DFT results

compound, space group, method, result
V₃O₅F, P1̄, r2SCAN+U, electron mass (at 15° from [110]) 1.8 m_e; electron mass (at 25° from [1−11]) 2.8 m_e; electron mass (at 11° from [10−1]) 12 m_e
Tl2Sr(SeO3)2, C2/m, r2SCAN+rVV10, electron mass (along b) 0.50 m_e; electron mass (at 6° from a) 0.65 m_e; electron mass (at 6° from the normal to the ab plane) 1.2 m_e
C₁₂H₈Br₂CoN₄, Pnnm, r2SCAN+rVV10, electron mass (along c) 24 m_e
BiI₃, P3̄1m, r2SCAN+rVV10, electron mass (in the ab plane) 0.43 m_e; electron mass (along c) 1.1 m_e
RaTe₃, P4̄2₁m, r2SCAN+rVV10, electron mass (in the ab plane) 0.53 m_e; electron mass (along c) 1.9 m_e
MgZn2-type Be₂Cr, -, r2SCAN, electron mass (in the ab plane) 1.2 m_e; electron mass (along c) 3.0 m_e
BaB₂S₄, R3̄, r2SCAN+rVV10, electron mass (in the ab plane) 1.7 m_e; electron mass (along c) 1.8 m_e
α-PbCl2-type MnF₂, -, r2SCAN+U, electron mass (along a) 0.47 m_e; electron mass (along b) 0.48 m_e; electron mass (along c) 0.49 m_e